Simulation summary

According to PBEsol on HSE06 geometries, C on O's site next to Cl on O's site in monoclinic ZrO2 (P21/c) (charge -2, spin 1/2, on the O site with 4 Zr at a mean 2.21 Å and the O site with 3 Zr at a mean 2.09 Å, about C1 symmetry, nucleus: Zr with 7 O at 2.06 to 2.28 Å, 3.11 Å from the atom with the most spin) (remark: not checked against measurements; the sign means little, as η is near 1) has a quadrupole interaction constant eQV_zz/h for zirconium-91 of 6.78 MHz.

According to PBEsol on HSE06 geometries, a defect pair of an oxygen vacancy defect and lanthanum substituting for hafnium (VO–LaHf) in ordered Hf0.5Zr0.5O2 (Pc) (polar orthorhombic phase, Hf and Zr in alternate (001) planes, charge -2, spin 1/2, on the O site with 2 Hf and 1 Zr at a mean 2.11 Å, about C1 symmetry, nucleus: Zr with 7 O at 2.04 to 2.33 Å, 6.19 Å from the atom with the most spin) (remark: not checked against measurements) has a quadrupole interaction constant eQV_zz/h for zirconium-91 of 35.3 MHz.